Simulation summary

r²SCAN gives SrGd2PtO5 in P4/mbm a minimum platinum–oxygen bond distance d_min of 1.99 Å, a minimum gadolinium–oxygen bond distance d_min of 2.22 Å and a minimum strontium–oxygen bond distance d_min of 2.92 Å.

r²SCAN gives Na₂AcTcN₄ (sodium actinium technetium nitride) in Pmn2₁, No. 31 a per-atom electron population of the occupied N(2p) states of 4.0 and a barycentre of the filled part of the N 2p band referenced to the valence band edge E_v of -1.91 eV.